Calculated properties

| crystal | case | functional | remark | lower end of the Ir–Ir bond-length range [angstrom] | maximum Ir–Ir bond length [angstrom] | interatomic distance of the Ir-C bond (substrate to adsorbate) [angstrom] |
|---|---|---|---|---|---|---|
| Ir(111) (clean surface) | surface Ir atom (bonded to 9 Ir, and to C of the adsorbate; 0.1 Å above the adsorbate-free surface's top heavy atom) beside reacted ZnEt2 (split into C2H5Zn (on Ir) and C2H5 (on Ir)), surface coverage 0.98 nm⁻² | r2SCAN+rVV10 | other products may be lower | 2.71 | 2.78 | 2.13 |